Simulation summary

rhombohedral MoSbF₆ (R3̄) / MVS / largest local spin magnetic moment μ_spin 2.629 Bohr magnetons
monoclinic MnSrCl₄ (P2/m) / DFT-r2SCAN / largest local spin magnetic moment μ_spin 4.548 Bohr magnetons
BaSrLaFeO6 (F-43m) / DFT-HSE06 (remark: not the ground state) / largest local spin magnetic moment μ_spin 2.910 Bohr magnetons
α-FeBiO₃, -2% (112̄0) biaxial strain / PBEsol+SOC / largest local spin magnetic moment μ_spin 3.611 Bohr magnetons / magnitude of the largest atomic orbital magnetic moment 0.025 Bohr magnetons [experiment: unstrained FeBiO3 (perovskite, R3c): ordered moment 3.7 μB (for Fe, neutron diffraction)]